{"formula": "melilite-type Sr2ZnGe2OS6", "case": "hole-type charge carriers", "xc": "HSE06 + SOC", "thermopower S with 1e+18 carriers/cm³ at 600 K [μV/K]": 760, "thermopower S with 1e+19 carriers/cm³ at 600 K [μV/K]": 561, "thermopower S with 1e+20 carriers/cm³ at 600 K [μV/K]": 363, "thermopower S with 1e+21 carriers/cm³ at 600 K [μV/K]": 168}
{"formula": "AgCu2AsTe4", "sg": "I-42m", "xc": "r²SCAN+rVV10", "remark": "without LO-TO splitting", "maximum zone-center phonon frequency (no LO-TO splitting) [cm^-1]": 200}
{"formula": "α-GeTe", "sg": "R3m", "xc": "r²SCAN + SOC", "remark": "The undoped crystal's own electrons and holes change the coefficient by 10 μV/K or more up to 10¹⁸ per cm³ at 600 K and up to 10¹⁹ at 900 K, and the second set's often at heavier doping and lower temperature too. Those values hang on the gap, and on giving electrons and holes the same relaxation time. r2SCAN usually makes a gap too narrow. HSE06 gives these bands a gap of 0.61 eV", "intrinsic carrier concentration at 300 K [cm^-3]": 3.3e+15, "intrinsic carrier concentration at 600 K [cm^-3]": 7e+17, "intrinsic carrier concentration at 900 K [cm^-3]": 6.4e+18}
{"formula": "FeUO4", "sg": "Pca2_1", "xc": "r²SCAN+U", "√⟨u²⟩ per Cartesian component for Fe at 0 K [Å]": 0.043, "√⟨u²⟩ per Cartesian component for U at 0 K [Å]": 0.026, "√⟨u²⟩ per Cartesian component for O at 0 K [Å]": 0.059}